Simulation summary

Within MACE-MPA-0 (machine-learned potential), Co5Pt3Ni2 in P2/m, no. 10 is found to have a lowest zone-center optical phonon frequency (negative if imaginary) of 76.03 1/cm. Within PBEsol, Hf3NiSi4 in Pm, no. 6 (+2.25% (010) biaxial strain) is found to have a longest Hf–X distance (X = first-shell neighbor) of 2.975 angstrom and a perpendicular strain ε⊥ along the (010) normal of -2.136 %. Hg2HfSe4 in I-4 was studied in PBEsol (remark: doubtful), where its electron effective mass equals 0.49 mₑ. Ba2Zn3As2O2 in I4/mmm, no. 139 was studied in r2SCAN, where its calculated bandgap equals 0.65 eV. Within PET-OMat-S (machine-learned potential), NbWV2O8 in P2/m (+1% uniaxial strain along [100]) (remark: doubtful: it relaxed to a cell whose proportions differ from the given one's by over 8%) is found to have an average volume per atom of 11.6 Å3/atom. Ga2PN in P-4m2 was studied in PBE, where its density ρ equals 4.831 g/cm^3, its mean nearest-neighbor separation equals 2.149 angstrom, its cell length a equals 3.585 angstrom, its unit-cell edge length c equals 9.864 angstrom and its average distance from the N site to its 4 nearest neighbors equals 2.055 angstrom. KMgHBr2 in Pmmm, no. 47 was studied in PBEsol, where its density ρ equals 3.270 g/cm^3, its mean nearest-neighbor separation equals 2.526 angstrom, its cell length a equals 3.812 angstrom, its b-axis lattice constant equals 3.936 angstrom, its unit-cell edge length c equals 7.588 angstrom and its average distance from the K site to its 8 nearest neighbors equals 3.321 angstrom. Ru (elemental ruthenium) (+2.25% (10-10) biaxial strain) was studied in PBEsol, where its density of states N(E) averaged over approximately EF ± 0.2 eV equals 0.843 states/eV per atom, its average vF equals 6.312 10⁵ m/s, its strain-induced change in total energy equals 29.67 meV per atom and its mean biaxial stress (tension positive) equals 14.87 GPa. Within optB86b-vdW, Nb2Se5 in I4/mmm (at 6 GPa) is found to have a calculated bandgap of 0.00 eV. Within PBEsol, CaPbSn2O6 in P4/mmm, no. 123 is found to have a ΔEf of -1.83 eV atom⁻¹. Within TPSS, double perovskite Ba2LiOsO6 is found to have a magnetic moment per atom of 0.09 Bohr magnetons per atom. InGa7Se4S4 in Cm (+2% uniaxial strain along [010]) was studied in PBE+D3(BJ), where its strain-induced change in total energy equals 2.273 meV per atom and its σ_uniaxial (tensile > 0) equals 1.638 GPa. Ti5CN4 in R-3m, no. 166 was studied in PBE, where its density ρ equals 5.257 g/cm^3, its mean nearest-neighbor separation equals 2.126 angstrom, its cell length a equals 3.016 angstrom, its unit-cell edge length c equals 36.98 angstrom and its average distance from the Ti site to its 6 nearest neighbors equals 2.133 angstrom. Within REBO (force field), an atomically thin sheet of MoS2 (molybdenum(IV) sulfide) (biaxial in-plane strain ε = -1.6%) is found to have a strain-induced change in total energy of 9.421 meV per atom and a mean normal membrane stress (tension positive) of -3.387 N/m. Within r2SCAN, ZrTi3NbN5 in I4mm, no. 107 (+2.4% (001) biaxial strain) is found to have a cell length a of 3.160 angstrom, a unit-cell edge length c of 21.57 angstrom, a density ρ of 6.133 g/cm^3, a mean nearest-neighbor separation of 2.112 angstrom, a minimum first-shell coordination distance d_min of Zr of 2.199 angstrom and a longest Zr–X distance (X = first-shell neighbor) of 2.234 angstrom. Within PBE0@PBE, Mg2H2GeO5 in Imm2, no. 44 (+1.5% shear, axes [010] and [001]) is found to have a calculated minimum direct band gap of 6.534 eV. Al2ScInN4 in P2/m, no. 10 (+0.8% [001] uniaxial strain) was studied in GW (G₀W₀@PBEsol), where its calculated minimum direct band gap equals 3.283 eV. Within PBEsol, Ga2PAs in P3m1 (at 4.5 GPa) is found to have a lowest zone-center optical phonon frequency (negative if imaginary) of 56.66 1/cm. MnPt (platinum manganese) in P4/mmm, no. 123 was studied in LDA, where its magnetic moment per atom equals 0.00 Bohr magnetons per atom. Within LDA, BePbSTe in R3m, no. 160 is found to have a ΔEf of -0.51 eV atom⁻¹. Within PBE, NiHgZn2 in P4/mmm, no. 123 is found to have a cell length a of 2.913 angstrom, a unit-cell edge length c of 7.477 angstrom, a density ρ of 10.21 g/cm^3 and a mean nearest-neighbor separation of 2.616 angstrom. SnSiO4 in Cmmm, no. 65 (+2.4% (001) biaxial strain, out-of-plane dimension fixed) was studied in rigid-ion Morse (force field), where its lowest zone-center optical phonon frequency (negative if imaginary) equals -234.9 1/cm. Within PBEsol, Cd2ZnTe3 in Imm2, no. 44 (-1% (010) biaxial strain) is found to have a longest Zn–X distance (X = first-shell neighbor) of 2.644 angstrom and a perpendicular strain ε⊥ along the (010) normal of 0.887 %. Al5NP4 in R3m, no. 160 was studied in MACE-MPA-0 (machine-learned potential) (remark: without LO-TO splitting), where its highest phonon wavenumber at q = 0 (without LO–TO splitting) equals 667 1/cm.